Simulation summary

According to r2SCAN, an O vacancy (charge +1; the missing O was bonded to 2 Ga and 1 Zn; nearest metals Ga at 1.1 Å, Zn at 2.1 Å, Ga at 2.8 Å, Ga at 3.0 Å and Ga at 3.2 Å) in InGaZnO4 in the amorphous phase (remark: not checked against measurements; a learned potential made the glass; this form is never the stable one in HSE06) has a second-moment width √M2 of the full In, Ga and H ESR hyperfine envelope of 178.5 mT, an rms width of the whole ESR spectrum from In, Ga and H hyperfine coupling with the dominant nucleus omitted of 3.4 mT and a normalized participation ratio of the spin density (~170-atom cell) of 0.022.
At the LAK on r2SCAN geometries level, interstitial H (charge 0; as H on metal; nearest metals Zn at 1.7 Å, Zn at 1.8 Å, Zn at 2.5 Å, Zn at 3.1 Å and In at 3.3 Å) in amorphous In-Zn-O with In:Zn = 1:2 (remark: not checked against measurements; a learned potential made the glass; the structure isn't a minimum in HSE06; this form is never the stable one in HSE06) shows a second-moment width √M2 of the full In, Ga and H ESR hyperfine envelope of 10.7 mT, an rms width of the whole ESR spectrum from In, Ga and H hyperfine coupling with the dominant nucleus omitted of 8.8 mT and a normalized participation ratio of the spin density (~160-atom cell) of 0.102.
At the LAK on r2SCAN geometries level, an O vacancy holding one H (charge 0; as H on metal; the missing O was bonded to 2 Ga and 1 Zn; nearest metals Zn at 1.8 Å, Ga at 1.9 Å, Zn at 2.5 Å, Ga at 2.8 Å and Ga at 3.3 Å) in amorphous Ga-Zn-O with Ga:Zn = 1:1 (remark: not checked against measurements; a learned potential made the glass; this form is never the stable one in HSE06) shows a second-moment width √M2 of the full In, Ga and H ESR hyperfine envelope of 110.3 mT, an rms width of the whole ESR spectrum from In, Ga and H hyperfine coupling with the dominant nucleus omitted of 1.4 mT and a normalized participation ratio of the spin density (~160-atom cell) of 0.034.
According to LAK on r2SCAN geometries, an O vacancy holding one H (charge 0; as H on metal; the missing O was bonded to 2 Ga and 1 Zn; nearest metals Ga at 1.7 Å, Ga at 1.8 Å, Zn at 2.4 Å, Ga at 2.9 Å and Ga at 3.1 Å) in amorphous Ga-Zn-O with Ga:Zn = 5:1 (remark: not checked against measurements; a learned potential made the glass; this form is never the stable one in HSE06) has a second-moment width √M2 of the full In, Ga and H ESR hyperfine envelope of 50.1 mT, an rms width of the whole ESR spectrum from In, Ga and H hyperfine coupling with the dominant nucleus omitted of 20.0 mT and a normalized participation ratio of the spin density (~170-atom cell) of 0.045.